compound & symmetry & case & functional & remark & result \\
\hline
D022 VAl3 & I4/mmm & Cr substituting for V, 1 in 9 & r²SCAN+rVV10 & - & mean density of states in a window of roughly ±0.4 eV centred on EF 0.270 states/eV per atom; spin polarisation near the Fermi level 7.13 %; cell spin magnetic moment 1.174 μB; maximum site-projected spin moment 1.966 μB \\
tetragonal Ge2Ta3 & P4/mbm & - & PET-MAD-S 1.6 (machine-learned potential) & - & compression modulus 176 GPa \\
Sc2HfRu3 & P4/mmm & - & DFT-PBEsol & without LO-TO splitting & highest optical phonon frequency at Γ 308 1/cm \\
orthorhombic AsBa2SbY2 & Cmcm & - & MACE-MPA-0 (machine-learned potential) & - & Hill-averaged shear modulus GH 17.16 GPa; VRH-averaged elastic modulus E 42.58 GPa; largest normal-mode wavenumber at the simulation cell's Brillouin-zone center 138.4 1/cm; energy of mixing ΔE_mix (reference states: BaYAs and BaYSb, both in space group I4/mmm) 8.415 meV per atom; Poisson's ratio (Voigt–Reuss–Hill average) 0.241; longitudinal wave speed cL in a polycrystal 3.096 km/s \\
Ca2PdAl3 & R-3m & Ge substituting for Al, 1 in 12 & BEEF-vdW & - & mean density of states in a window of roughly ±0.4 eV centred on EF 0.479 states/eV per atom \\
monoclinic K2Sn3Te5 (100) & C2/m & 13.6 Å film & HISS & - & computed direct gap Eg,dir 0.849 eV \\
tetragonal BaMgO2 (100) & P4/nmm & 5.9 Å film & DFT-r2SCAN & - & VBM depth below vacuum 4.08 eV \\
orthorhombic CrV5 (100) & Cmmm & 4.1 Å film & DFT-HSE06 & - & work function 4.52 eV \\
trigonal In8SSe4Te3 & P3m1 & neutral In vacancy (site 4 of 8), 48-atom cell & r²SCAN+D3(BJ) & - & avg. 1NN radial relaxation around the defect (+ outward, − inward) 0.033 Å; maximum host-atom displacement 1.122 Å \\
tetragonal Hf3Te2 & I4/mmm & Mn atom occupying a Hf lattice site (10-fold site), 1 in 15 & MACE-MPA-0 (machine-learned potential) & doubtful: it includes the strain energy of another functional's geometry & ΔE_sub 0.90 eV \\
monoclinic Na2SSb2Se3 & Pm & - & TASK & - & threshold energy for strong absorption (10 per micrometer) 2.527 eV; reflectance (589 nm) 30.93 %; 589 nm refractive index 3.504; imaginary part of the refractive index at 589 nm 0.084; 193 nm refractive index 0.990; imaginary part of the refractive index at 193 nm 1.901 \\
tetragonal CaMgSb (100) & I4/mmm & 6.6 Å film & HISS & doubtful & work function 3.63 eV \\
orthorhombic Ag2InMg8 (010) & Imm2 & 7.1 Å film & HISS & doubtful: it includes the strain energy of another functional's geometry & E_surf 0.75 J m⁻² \\
orthorhombic As2Mo (110) & Cmc2_1 & 9.3 Å film & DFT-PBEsol & - & mean density of states in a window of roughly ±0.2 eV centred on EF 0.636 states/eV per atom \\
orthorhombic As4BGaIn2 & Pmm2 & S atom occupying an As lattice site (next to 2 B), 1 in 16 & DFT-HSE06 & doubtful: it includes the strain energy of another functional's geometry & ΔE_sub -0.55 eV \\
monoclinic ClI2Sc & C2/m & - & r²SCAN+D3(BJ) & doubtful & electron band mass 1.56 mₑ \\
Au3In4Sb2 & P3m1 & Zn substituting for Au (next to 7 In and 1 Sb), 1 in 12 & DFT-HSE06 & - & mean density of states in a window of roughly ±0.4 eV centred on EF 0.294 states/eV per atom \\
tetragonal Hg3Te5Zn2 (100) & I-4m2 & 4.5 Å film & DFT-r2SCAN & - & VBM depth below vacuum 5.24 eV \\
Hf4Zr3C7 & R-3m & neutral Zr-on-Hf antisite (site 1 of 2), 42-atom cell & DFT-r2SCAN & - & avg. 1NN radial relaxation around the defect (+ outward, − inward) 0.015 Å; maximum host-atom displacement 0.015 Å \\
monoclinic Ag2Au5In3 (001) & C2/c & 5.2 Å film & SOGGA & doubtful: it includes the strain energy of another functional's geometry & E_surf 0.88 J m⁻² \\
tetragonal FePt3 (100) & I4/mmm & 3.9 Å film & PBEsol+SOC & - & mean density of states in a window of roughly ±0.2 eV centred on EF 1.222 states/eV per atom; maximum site-projected spin moment 3.249 μB; largest orbital moment magnitude on any atom 0.085 μB \\
monoclinic RuSeTe (100) & P2_1/c & 12.3 Å film & optB86b-vdW & - & computed direct gap Eg,dir 0.572 eV \\
tetragonal CaIn7Ir2 (100) & I4/mmm & 4.6 Å film & DFT-HSE06 & - & computed energy band gap 0.00 eV \\
trigonal Br6CdSbTl & P312 & - & DFT-PBEsol & - & computed energy band gap 2.43 eV \\